| compound | space group | system | theory | remark | surface formation energy [J/m2] |
|---|---|---|---|---|---|
| YAgSb2 | P4/nmm | (111) surface | DFT-r2SCAN | - | 0.76 |
| Al10 Gd1 Ru2 | Cmcm | (110)-oriented surface | DFT-r2SCAN | - | 1.59 |
| MgNi2Sn2 | Pmmn | (113) surface, no spin | DFT-r2SCAN | - | 1.05 |
| Ba1 O6 Pb2 Sr1 | Pmn21 | (100)-oriented surface | DFT-r2SCAN | - | 0.99 |
| Y4Ir7Ge6 | Im-3m | (110) surface | DFT-r2SCAN | - | 1.84 |
| Tl2Ag2GeTe4 | P2/c | (100) surface | r2SCAN+rVV10 | - | 0.10 |
| As4 K2 Si1 Zn3 | C222 | (131)-oriented surface | DFT-r2SCAN | may be polar | 0.37 |
| Au3 In3 Pd2 | Pbam | (201)-oriented surface | r2SCAN+rVV10 | - | 1.06 |